DFT results

| compound | space group | method | result |
|---|---|---|---|
| Sc₃InGa₂Al₄N₁₀ | C2 | PET-MAD-S 1.6 (machine-learned potential) | GH 80.54 GPa; E_Hill 209.5 GPa; frequency of the highest optical mode at Γ in the computed cell 781.8 cm^-1; ΔE_mix vs. I4̄m2 In₂GaAl₂N₅ and I4̄m2 Sc₂GaAl₂N₅ 0.108 meV per atom; Poisson's ratio (Voigt–Reuss–Hill average) 0.301; polycrystalline longitudinal sound velocity 8.080 km s⁻¹ |
| AgZnCdTlS₄ | I4̄ | r2SCAN | GH 17.81 GPa; E_Hill 48.74 GPa; frequency of the highest optical mode at Γ in the computed cell 299.4 cm^-1; Poisson's ratio (Voigt–Reuss–Hill average) 0.369; polycrystalline longitudinal sound velocity 3.988 km s⁻¹; polycrystalline shear wave velocity 1.819 km s⁻¹ |
| Ga6PNAs3Sb | Pm | PET-OMat-S (machine-learned potential) | GH 34.94 GPa; E_Hill 88.63 GPa; frequency of the highest optical mode at Γ in the computed cell 530.0 cm^-1; ΔE_mix vs. Pmm2 Ga₆P₂As₃Sb and Pmm2 Ga₆N₂As₃Sb 12.37 meV per atom; Poisson's ratio (Voigt–Reuss–Hill average) 0.268; polycrystalline longitudinal sound velocity 4.632 km s⁻¹ |
| KLuO2 | P63/mmc | MACE-MPA-0 (machine-learned potential) | GH 51.04 GPa; E_Hill 127.9 GPa; second-order elastic constant C11 190.6 GPa; second-order elastic constant C12 54.57 GPa; second-order elastic constant C13 31.29 GPa; second-order elastic constant C33 167.2 GPa |